When Sc₃RhC₄ (Immm) is calculated with r²SCAN, the formation energy from the elements is -0.61 eV per atom.

When Li₄MnOF₄ (P4/nmm) is calculated with r2SCAN+U, the formation energy from the elements is -2.90 eV per atom.